Computed values

a mean-field microkinetic model on rev-vdW-DF2 (worse than guessing on published processes) gives ruthenium thermal ALD on the Ru(0001) surface by alternating Ru(Me-amd)2(CO)2 and H2 pulses (doses: 10 Pa for 2 s then 100 Pa for 10 s, with 5 s purges, Me-amd: N,N'-dimethylacetamidinate) (remark: this model missed its lab check; the model has no sink for the precursor's carbon, so any that stays limits growth; self-limited growth, with solid C favoured) a net Ru growth per cycle (200 °C) of 0.50 atoms/nm², a net Ru growth per cycle (300 °C) of 1.2 atoms/nm² and a net Ru growth per cycle (400 °C) of 1.8 atoms/nm².